First-principles data

With r2SCAN+rVV10, we obtain for Sr3Rh2Sb2 (Pbcm, #57) a net moment of 0.00 μB per atom.
Calculations on Li3MgAg6 (P4mm, #99) with DFT-r2SCAN yield a bulk modulus of 58 GPa.
Calculations on Sc2Zr3Ge4 (P2_1/c, #14) with DFT-PBEsol yield a net moment of 0.00 μB per atom.
With DFT-r2SCAN, we obtain for AgHgS (P2_1/c, #14) a net moment of 0.00 μB per atom.
With r2SCAN+U, we obtain for a neutral oxygen vacancy defect (VO) in Sr2FeUO6 (P2_1/c, #14) a change of the net moment by a vacancy of 4 μB.
Calculations on Ge2Te2Se (Fdd2, #43) with r2SCAN+rVV10 yield a density of 4.88 g/cm³, an energy above competing phases of 8 meV/atom and a cohesive energy of 3.29 eV/atom.
Calculations on 1T-titanium(IV) sulfide with optB86b-vdW yield a density of 3.29 g/cm³, an energy above competing phases of -18 meV/atom and a states at Fermi level of 0.13 per eV per atom. When it is measured, the density is 3.22 g/cm³ (approximate).
With r2SCAN+U, we obtain for Pb8Ti8O23 (Pm) a mass that the first step gives off as O2 of 2.9 %.